r2SCAN+rVV10 gives the (111) surface of AgCu2SbS4 in I-42m a surface formation energy of 0.51 J m⁻².

r²SCAN gives the (0001) face of Sc₂O₃ in R3̄c a surface formation energy of 1.72 J m⁻².

r²SCAN predicts that the (1 0 3) face of chalcopyrite MgSiAs₂ in I4̄2d has a surface formation energy of 0.86 J m⁻².

r²SCAN gives the (1 0 0) face of Sc₅O₂ in C2/c a surface formation energy of 1.36 J m⁻².

r²SCAN gives the (2 0 1) face of Y₂InGa₂ in P4/mbm a surface formation energy of 1.12 J m⁻².

r2SCAN+rVV10 gives the (0001) surface of Ta4Nb4Ru in R3 a surface formation energy of 3.01 J m⁻².

r²SCAN gives the (112̄1) face of Zr₆NiGa₂ in P6̄2m a surface formation energy of 1.73 J m⁻².

r2SCAN+rVV10 predicts that the (1 1 0) face of Nb₅Sb₄ in I4/m has a surface formation energy of 0.97 J m⁻².

r²SCAN predicts that the (1 0 2) face of CaAl₂O₄ in P2₁/m has a surface formation energy of 1.31 J m⁻².

r²SCAN predicts that the (1 1 1) face of Nb₄NiSi in P4/mcc (NM calculation) has a surface formation energy of 2.63 J m⁻².

GGA-PBEsol predicts that the (1 0 0) face of ullmannite-type PdSbSe has a surface formation energy of 0.57 J m⁻².

r²SCAN gives the (110) surface of Na2Sr6Ir in Fm-3m a surface formation energy of 0.33 J m⁻².

r2SCAN+rVV10 gives the (3 0 1) face of tetragonal TlSe a surface formation energy of 0.40 J m⁻².

r²SCAN gives the (081) surface of Cr4AlB6 in Cmmm a surface formation energy of 2.27 J m⁻².

r2SCAN+rVV10 predicts that the (111) surface of Sn2Te3 in P4/nmm (remark: perhaps lowered by a distortion) has a surface formation energy of 0.35 J m⁻².

r²SCAN predicts that the (1 0 1) face of Ga₄GeSb₂Se in I4̄2m has a surface formation energy of 0.60 J m⁻².

r²SCAN predicts that the (010) surface of Sc2Si3 in Fdd2 has a surface formation energy of 1.23 J m⁻².

r²SCAN gives the (1 0 2) face of SrCaSn in Pnma a surface formation energy of 0.73 J m⁻².

r2SCAN+rVV10 predicts that the (0 0 1) face of ordered Ta₂Se₀.₅S₀.₅ in P4mm has a surface formation energy of 0.31 J m⁻².

r²SCAN gives the (1 0 0) face of Cu₄(SO₄)Te in P2₁3 a surface formation energy of 0.31 J m⁻².

r²SCAN predicts that the (0001) face of Sc₂Al in P6₃/mmc has a surface formation energy of 1.48 J m⁻².

r²SCAN gives the (0 1 0) face of Ag₂SnTe₂Se in Cmc2₁ a surface formation energy of 0.22 J m⁻².

r²SCAN predicts that the (0 0 1) face of Ba₅Ag₂Bi in I4/mcm has a surface formation energy of 0.38 J m⁻².

r²SCAN predicts that the (1 1 2) face of LaAlGe in I4₁md has a surface formation energy of 0.93 J m⁻².

r2SCAN+rVV10 gives the (1 0 1) face of Sc₂GaS in Cmcm a surface formation energy of 1.13 J m⁻².

r2SCAN+rVV10 gives the (1 0 1) face of Ba₃InAs₃ in Pnma a surface formation energy of 0.59 J m⁻².

r2SCAN+U predicts that the (0 1 1) face of NiSO₄ in Cmcm has a surface formation energy of 0.66 J m⁻².

r²SCAN gives the (0001) face of Li₂HfN₂ in P3̄m1 a surface formation energy of 0.52 J m⁻².

r²SCAN predicts that the (112) surface of MgSO4 in Cmcm has a surface formation energy of 0.49 J m⁻².

r2SCAN+rVV10 gives the (1 0 1) face of Cu₂AlBSe₄ in I4̄ a surface formation energy of 0.54 J m⁻².

r²SCAN predicts that the (132) surface of MgZn4S5 in I-4 has a surface formation energy of 0.57 J m⁻².

r2SCAN+rVV10 predicts that the (1 1 0) face of ZnInGaTe₄ in I4̄ has a surface formation energy of 0.57 J m⁻².